DFT results

- Hf2TaTiV4Ge4 [Amm2]: PBEsol (remark: doubtful: the average over energy may be far from the value at the Fermi level itself, and can even change the other way) density of states within about 0.4 eV of the Fermi energy 0.489 states/eV per atom
- LaIrPtSi2 [P4/nmm], (100) surface, 6.3 Å film: r2SCAN density of states within about 0.2 eV of the Fermi energy 0.652 states/eV per atom
- orthorhombic CaRhZn [Pnma], (010)-oriented surface, 6.6 Å film: SevenNet-0 (machine-learned potential) specific surface energy 0.97 J/m^2
- tetragonal Zr4Cu3 [I4/mmm]: LDA (remark: doubtful: it includes the strain energy of another functional's geometry) enthalpy of formation -0.13 eV atom⁻¹
- PtBr2I2 [C2/m], Se substituting for Br, 1 in 10: r2SCAN+rVV10 substitution energy 1.61 eV
- orthorhombic TiCo [Pnma], (100)-oriented surface, 13.0 Å film: PBEsol work function Φ 3.44 eV
- monoclinic Cu2CdSnSSe3 [Cm]: HSE06 computed band gap 0.78 eV
- monoclinic Sc2AlSi2 [C2/m], Ge_Si, 1 in 12: HISS density of states within about 0.4 eV of the Fermi energy 0.334 states/eV per atom
- monoclinic WMoSe2Te2 [Cm]: optB88-vdW CBM effective mass 0.56 m_e
- triclinic SiCO4 [P1]: r2SCAN CBM effective mass 0.60 m_e
- Cs2TeCl4I2 [I4/m]: HISS computed largest gap near EF 2.506 eV, computed energy of the lowest unoccupied state relative to the highest occupied state 2.506 eV
- rhombohedral SnGe3 [R-3m], Al_Ge (site 3 of 3), 4.17% Al: LDA density of states within about 0.4 eV of the Fermi energy 0.123 states/eV per atom